Calculated properties

wurtzite AlN, Ti–S complex (TiAl–SN), charge +1, spin 1/2, about Cs symmetry, nucleus: S with 3 Al at 2.21 Å and 1 Ti at 2.36 Å, part of the defect, 2.36 Å from the atom with the most spin / PBEsol on HSE06 geometries / C_Q(³³S) 0.36 MHz / ∫(ρ↑ − ρ↓) dV over the atom's Voronoi cell 0.035 electrons